VRu2Cd (space group Fm-3m), at 10 GPa | HSE06 hybrid DFT (remark: without LO-TO splitting) | ω_max(Γ): 249 1/cm
AlInGaBSb4 (space group Pm) | DFT (PBEsol) | ΔEf: 0.13 eV/atom
ordered InP0.5As0.5 (space group #160) | r2SCAN meta-GGA | calculated band-gap energy: 0.44 eV
Ba3MgO (space group #221), under biaxial strain of +2% in the (001) plane | SOGGA | average volume per atom: 33.4 Å³ per atom
GaBP2 (space group #156), uniaxial [1-100] strain of -1% | MS-PBEl | energy difference ΔE with respect to the unstrained lattice: 1.166 meV atom⁻¹ | longitudinal stress in uniaxial tension (+) or compression (−): -2.279 GPa
Ge3Si7 (space group Imm2), +1% uniaxial strain along [010], other dimensions held | r2SCAN meta-GGA | minimum optical phonon frequency ω_min at the Γ point (imaginary modes negative): 85.05 1/cm
Ti2Sn (space group P63/mmc), at 4 GPa | r2SCAN+SOC (remark: doubtful: the average over energy may be far from the value at the Fermi level itself, and can even change the other way) | mean density of states in a window of roughly ±0.2 eV centred on EF: 0.442 states/eV per atom
Ba2CaSnTe4 (space group #10) | DFT (PBEsol) (remark: without LO-TO splitting) | ω_max(Γ): 171 1/cm
BaTiNb2O8 (space group #164), uniaxial [11-20] strain of +1.5% | DFT (PBEsol) | calculated band-gap energy: 2.96 eV
calcite-type gallium borate | HSE06 hybrid DFT (remark: doubtful: it includes the strain energy of another functional's geometry) | ΔEf: -2.26 eV/atom
AuBO2 (space group Cc) | mBJ | reciprocal of the direction-averaged inverse hole effective mass: 0.762 m_0
Cu3Au-type TaIr3, under an applied pressure of 6 GPa | r2SCAN meta-GGA | mean density of states in a window of roughly ±0.2 eV centred on EF: 0.303 states/eV per atom | average vF: 6.828 10⁵ m/s
NbAl (space group Cmcm) | DFT (PBEsol) (remark: without LO-TO splitting) | ω_max(Γ): 472 1/cm
La2CuZnSi2 (space group #38) | HSEsol | mean density of states in a window of roughly ±0.4 eV centred on EF: 0.537 states/eV per atom
InAlO3 (space group #161) | HSE06 hybrid DFT | calculated band-gap energy: 4.19 eV
ordered GaTe0.5Se0.25S0.25 (space group #160) | r2SCAN+D3(BJ) (remark: without LO-TO splitting) | ω_max(Γ): 304 1/cm
SrPtBi2 (space group #65) | r2SCAN meta-GGA | bulk modulus: 53 GPa
B2 LaAg | BEEF-vdW | calculated band-gap energy: 0.00 eV [experiment: band gap 0 eV (a metal, no gap)]
TeAsBr (space group #186) | HSE06+D3 | calculated band-gap energy: 1.54 eV
Mo3Ir (space group #223) | BEEF-vdW | minimum optical phonon frequency ω_min at the Γ point (imaginary modes negative): 86.24 1/cm
MgYNi2Bi2 (space group #164) | MS0 | ΔEf: -0.36 eV/atom
TlSe-type KInS2 (space group #140) | r2SCAN+rVV10 (remark: doubtful: it includes the strain energy of another functional's geometry) | ΔEf: -1.19 eV/atom
Ca4Po3Te (space group #221), under biaxial strain of +3.6% in the (001) plane, other dimensions fixed | DFT (PBEsol) (remark: without LO-TO splitting) | ω_max(Γ): 162 1/cm
ordered Mg0.25Cd0.25Zn0.5S (space group #121) | r2SCAN+D3(BJ) (remark: doubtful: it includes the strain energy of another functional's geometry) | ΔEf: -1.14 eV/atom